RhSiSr₂ (space group R3m, rhombohedral) by r2SCAN+rVV10 → average Bader volume of Sr 35.9 Å3, average Bader volume of Rh 30.2 Å3, average Bader volume of Si 22.7 Å3
ClLa₂Os₂ (space group P6₃/mmc, hexagonal) by r2SCAN+rVV10 → average Bader volume of La 23.7 Å3, average Bader volume of Os 24.9 Å3, average Bader volume of Cl 32.2 Å3
CaScSn (space group P4/nmm, tetragonal) by DFT (r2SCAN) → average Bader volume of Ca 16.8 Å3, average Bader volume of Sc 15.4 Å3, average Bader volume of Sn 53.8 Å3
Cl₄TlU (space group C2/c, monoclinic) by r2SCAN+U → average Bader volume of Tl 31.8 Å3, average Bader volume of U 20.1 Å3, average Bader volume of Cl 30.8 Å3
CaHf₂O₈W (space group Cmmm, orthorhombic) by DFT (r2SCAN) → average Bader volume of Ca 11.1 Å3, average Bader volume of Hf 10.3 Å3, average Bader volume of W 8.6 Å3, average Bader volume of O 13.9 Å3
Ag₂S₃Sb (space group Immm, orthorhombic) by DFT (r2SCAN) → average Bader volume of Ag 17.7 Å3, average Bader volume of Sb 18.4 Å3, average Bader volume of S 21.9 Å3
cubic Laves phase CeNi₂ by DFT (r2SCAN) → average Bader volume of Ce 18.1 Å3, average Bader volume of Ni 13.5 Å3
NbZnAl (space group Imma) by DFT (r2SCAN) → average Bader volume of Nb 17.5 Å3, average Bader volume of Zn 16.8 Å3, average Bader volume of Al 11.2 Å3
BaAuBi (space group P63/mmc) by r2SCAN+rVV10 → average Bader volume of Ba 28.2 Å3, average Bader volume of Au 31.6 Å3, average Bader volume of Bi 37.0 Å3
CrGa₂InS₆ (space group C2/c, monoclinic) by DFT (r2SCAN) → average Bader volume of In 14.9 Å3, average Bader volume of Ga 12.5 Å3, average Bader volume of Cr 10.1 Å3, average Bader volume of S 25.6 Å3
SrSeO4 (space group P21/c) by DFT (r2SCAN) → average Bader volume of Sr 16.6 Å3, average Bader volume of Se 8.1 Å3, average Bader volume of O 15.7 Å3
BiBr₆Li₃ (space group C2, monoclinic) by r2SCAN+rVV10 → average Bader volume of Li 3.9 Å3, average Bader volume of Bi 21.4 Å3, average Bader volume of Br 37.9 Å3